{"compound": "KNaHfF6", "space_group": "P312", "method": "DFT (PBEsol)", "calculated smallest valence-to-conduction band gap at the same k-point [eV]": 7.294}
{"compound": "rhombohedral Na4BaP2", "space_group": "R-3m", "system": "on the lattice of Na4RaP2", "method": "DD-r²SCANH", "calculated smallest valence-to-conduction band gap at the same k-point [eV]": 1.902}
{"compound": "orthorhombic ordered In0.2Al0.8Sb0.2As0.8", "space_group": "Imm2", "method": "TM", "calculated smallest valence-to-conduction band gap at the same k-point [eV]": 1.063}
{"compound": "rhombohedral H4SnNI3", "space_group": "R3", "method": "sX-LDA", "calculated smallest valence-to-conduction band gap at the same k-point [eV]": 1.495, "orientationally averaged effective hole mass (harmonic average) [m0]": 0.192}
{"compound": "AgAcPb2Se4", "space_group": "I4/mmm", "system": "on the lattice of NaAcPb2Se4", "method": "DFT (PBEsol)", "calculated smallest valence-to-conduction band gap at the same k-point [eV]": 0.552}
{"compound": "orthorhombic Cu2CdGeS2Te2", "space_group": "Fmm2", "method": "HISS", "calculated smallest valence-to-conduction band gap at the same k-point [eV]": 1.279}
{"compound": "Mg5ZnO6", "space_group": "R32", "system": "+0.5% biaxial strain in the (0001) plane", "method": "M06-SX", "calculated smallest valence-to-conduction band gap at the same k-point [eV]": 4.770}
{"compound": "tetragonal AuCd2AlSe4", "space_group": "I-42m", "method": "HSE06 hybrid DFT", "calculated smallest valence-to-conduction band gap at the same k-point [eV]": 1.200}
{"compound": "BaSrSn2N4", "space_group": "I-4", "system": "-0.5% uniaxial strain along [110]", "method": "r²SCAN+rVV10", "calculated smallest valence-to-conduction band gap at the same k-point [eV]": 1.671}
{"compound": "monoclinic Ba4P2FBr", "space_group": "P2/m", "method": "DD-r²SCANH", "calculated smallest valence-to-conduction band gap at the same k-point [eV]": 2.228}
{"compound": "tetragonal Ge", "space_group": "I4/mmm", "method": "mBJ+SOC", "calculated smallest valence-to-conduction band gap at the same k-point [eV]": 0.606}
{"compound": "cubic BaSrAuP", "space_group": "F-43m", "method": "HSE06 hybrid DFT", "calculated smallest valence-to-conduction band gap at the same k-point [eV]": 1.359}